Formula, System, Theory, Remark, "Binding energy of occupied level 7 (counted from the highest, with levels of like energy grouped) [eV]", "Binding energy of occupied level 8 (counted from the highest, with levels of like energy grouped) [eV]", "Binding energy of occupied level 9 (counted from the highest, with levels of like energy grouped) [eV]", "Binding energy of occupied level 10 (counted from the highest, with levels of like energy grouped) [eV]", "Binding energy of occupied level 11 (counted from the highest, with levels of like energy grouped) [eV]", "Binding energy of occupied level 12 (counted from the highest, with levels of like energy grouped) [eV]"
gaseous SnMeCl2, name: dichloro(methyl)tin, G0W0@ωB97X-D3(BJ)//ωB97X-D3(BJ), not checked against measurements, 13.0, 15.1, 15.8, 16.3, 23.1, 24.5